At the DFT-PBEsol level, ordered Cd0.4Mg0.6Te0.1S0.3Se0.6 (Pm, No. 6) shows a mean distance from the Mg site to its 4 nearest neighbours of 2.569 Å.

According to DFT (LDA), Lu5Cu4Al (P4/mmm, No. 123) (remark: doubtful: it includes the strain energy of another functional's geometry) has an energy of formation of -0.3 eV per atom.

At the r2SCAN+rVV10 level, NaSnBr3 (P1) (remark: doubtful: it includes the strain energy of another functional's geometry) shows an energy of formation of -1.4 eV per atom.

At the AM05 level, CaSO4 (calcium sulfate) (I41/a, No. 88) (remark: doubtful) shows a mean electron mass of 1.08 electron masses.

At the vdW-DF level, PbH2S2 (P-3m1) shows an elastic constant C33 of 17.01 GPa, an elastic constant C44 of 9.11 GPa and a Poisson's ratio (Hill average) of 0.328.

According to DFT-PBEsol, Y4GeBiSe2 (Imma, No. 74) has a density of states within about 0.4 eV of the Fermi level of 0.288 states/eV per atom.

At the DFT-PBEsol level, TaMo2W3Al2 (C2, No. 5) ((001) biaxial strain, ε_∥ = -1.5%, ε_⊥ = 0) shows a density of states within about 0.2 eV of the Fermi level of 0.285 states/eV per atom, an energy relative to the unstrained cell of 14.12 meV/atom and a mean in-plane stress, positive in tension of -9.947 GPa.

According to HSE06+D3(BJ), NbTiMoS6 (P3m1) (+2% biaxial strain in the (0001) plane, other dimensions held) has a theoretical band gap of 0.0 eV.

According to mBEEF, BeLi2SiTe4 (I-42m) has an energy of formation of -0.6 eV per atom.

At the SevenNet-0 (machine-learned potential) level, SnCd2S2Se (I4mm) (-0.75% biaxial strain in the (110) plane) (remark: doubtful: it relaxed to a cell whose proportions differ from the given one's by over 8%) shows a volume of 24 Å³ per atom.

At the DFT-HSE06 level, GaAl3P2Sb2 (Amm2) (-3% uniaxial strain along [001], other dimensions held) shows a theoretical band gap of 1.1 eV.

According to DFT-PBEsol, Ge (P43212) (+1% biaxial strain in the (001) plane, other dimensions held) (remark: doubtful: the gap is so narrow that the bands may be inverted) has a hole mass (harmonic mean over directions) of 0.256 m_e. In the lab, unstrained Ge (Fd-3m) shows a hole mass of 0.28 m_e (298 K).